formula & symmetry & system & expt. & theory & remark & result \\
\hline
VTa3Se10 & #6 & - & - & LDA & - & electronic density of states near the Fermi level (within about 0.4 eV) 0.513 states/eV per atom \\
In6NP3Sb2 & #156 & - & - & SCAN & - & electronic density of states near the Fermi level (within about 0.4 eV) 0.076 states/eV per atom \\
MnFeSb & P4/nmm & - & - & LDA & - & electronic density of states near the Fermi level (within about 0.4 eV) 0.937 states/eV per atom; maximum local spin moment 2.912 Bohr magnetons \\
Ta2NbVSi2 & P3m1 & - & - & TPSS & - & electronic density of states near the Fermi level (within about 0.4 eV) 0.545 states/eV per atom \\
TaNb5C6 & P-6 & +2% biaxial strain in the (0001) plane & - & PBEsol & doubtful: the cells may differ in a second way, such as a distortion that only some of them made, so their differences needn't come from the stated change & electronic density of states near the Fermi level (within about 0.4 eV) 0.608 states/eV per atom; E_strained − E_unstrained 11.95 meV per atom; ⟨σ∥⟩ (tension positive) 7.202 GPa \\
Nb3WS8 & #187 & - & - & r2SCAN & doubtful & electronic density of states near the Fermi level (within about 0.4 eV) 0.499 states/eV per atom \\
honeycomb sodium iridate & - & - & ordered moment = 0.22 μB (for Ir, zigzag order, neutron diffraction) & rSCAN & - & electronic density of states near the Fermi level (within about 0.4 eV) 0.350 states/eV per atom; spin polarisation in the vicinity of the Fermi level -70.03 %; maximum local spin moment 0.609 Bohr magnetons \\
Nb2Hf3O10 & #139 & +1.2% biaxial strain in the (001) plane & - & r2SCAN & doubtful: the average over energy may be far from the value at the Fermi level itself, and can even change the other way & electronic density of states near the Fermi level (within about 0.4 eV) 0.535 states/eV per atom \\